Computed values

crystal  system  theory  remark  result
interstitial B at the Σ3 (111)[1-10] symmetric tilt grain boundary in CsCl-type RuAl  1.62 solute atoms per nm²  r²SCAN + Landauer transport  this method missed its lab check on pure metals' clean boundaries; the solute changed the boundary's structure; may not be converged  solute-induced increase in specific grain boundary resistance 0.24 fΩ m²; areal resistance 1.75 fΩ m²; mean electron reflectivity 70.8 %; area-normalized Landauer conductance 0.4052 ×10¹⁵ S/m²
Ti solute at the Σ9 (221)[1-10] STGB in fcc Cu  occupying Cu lattice sites, 1.3 solutes per nm²  LAK + Landauer transport  the same calculation in r2SCAN missed its lab check on pure metals' clean boundaries; may not be converged  solute-induced increase in specific grain boundary resistance 0.149 fΩ m²; areal resistance 0.403 fΩ m²; mean electron reflectivity 31.5 %; area-normalized Landauer conductance 0.7798 ×10¹⁵ S/m²
interstitial O at the asymmetric 48.9° Σ51 (1 -4 0)/(-10 -2 7) grain boundary in bcc Mo  rank 2 among 121 sites, lowest MLIP energy first, solute density 0.81 nm⁻²  PBEsol + Landauer transport  the same calculation in r2SCAN missed its lab check on pure metals' clean boundaries  solute-induced increase in specific grain boundary resistance 0.031 fΩ m²; areal resistance 1.01 fΩ m²; mean electron reflectance with the (1 -4 0) grain as the incident side 57.0 %; mean electron reflectance with the (-10 -2 7) grain as the incident side 54.8 %; area-normalized Landauer conductance 0.5523 ×10¹⁵ S/m²
B solute at the Σ9 (221)[1-10] STGB in fcc Ir  interstitial dopant, areal concentration 4.51×10¹⁸ m⁻²  r²SCAN + Landauer transport  this method missed its lab check on pure metals' clean boundaries; may not be converged  solute-induced increase in specific grain boundary resistance 0.035 fΩ m²; areal resistance 0.669 fΩ m²; mean electron reflectivity 56.7 %; area-normalized Landauer conductance 0.8469 ×10¹⁵ S/m²
substitutional Co on the Si site at the (112)[1-10] symmetric tilt grain boundary of C11b MoSi2  number of solute atoms per unit GB area = 1.22 nm⁻²  LDA + Landauer transport  the same calculation in r2SCAN missed its lab check on pure metals' clean boundaries; what a magnetic solute adds depends strongly on the functional; the functionals differ on the solute's moment; may not be converged; sensitive to the cell, as the crystal has few channels; its magnetic state is unsure  solute-induced increase in specific grain boundary resistance 22.0 fΩ m²; areal resistance 35.7 fΩ m²; mean electron reflectivity 83.8 %; area-normalized Landauer conductance 0.02348 ×10¹⁵ S/m²
Cu-decorated (10-12)[1-210] symmetric tilt grain boundary in hcp Ru  occupying Ru lattice sites, 1.46 solutes per nm²  r²SCAN + Landauer transport  this method missed its lab check on pure metals' clean boundaries; may not be converged  solute-induced increase in specific grain boundary resistance -0.010 fΩ m²; areal resistance 0.535 fΩ m²; mean electron reflectivity 48.2 %; area-normalized Landauer conductance 0.9021 ×10¹⁵ S/m²
Si_Sc substitution at the Σ5 (310)[001] STGB in Cu3Au-type Al3Sc  number of solute atoms per unit GB area = 0.95 nm⁻²  PBEsol + Landauer transport  the same calculation in r2SCAN missed its lab check on pure metals' clean boundaries; may not be converged  solute-induced increase in specific grain boundary resistance 0.080 fΩ m²; areal resistance 1.84 fΩ m²; mean electron reflectivity 51.7 %; area-normalized Landauer conductance 0.2810 ×10¹⁵ S/m²
Si substituting for Co at the Σ3 (112)[1-10] symmetric tilt grain boundary in fluorite CoSi2  0.96 solute atoms per nm²  r²SCAN + Landauer transport  this method missed its lab check on pure metals' clean boundaries; may not be converged  solute-induced increase in specific grain boundary resistance -0.45 fΩ m²; areal resistance 1.26 fΩ m²; mean electron reflectivity 50.6 %; area-normalized Landauer conductance 0.4009 ×10¹⁵ S/m²